Simulation summary

InGaZnO4 with an amorphous structure, O atom (bonded to 1 In, 1 Ga and 1 Zn; to 1 In, 1 Ga and 2 Zn without the defect; 2.51 Å from the defect) at an O vacancy (charge 0; the missing O was bonded to 3 In and 1 Ga; nearest metals In at 1.5 Å, In at 2.1 Å, Ga at 2.5 Å, In at 2.8 Å and Ga at 3.5 Å) / r2SCAN (remark: such values missed their lab check; a learned potential made the glass) / ¹⁷O quadrupolar coupling constant C_Q: 5.61 MHz / quadrupolar asymmetry: 0.58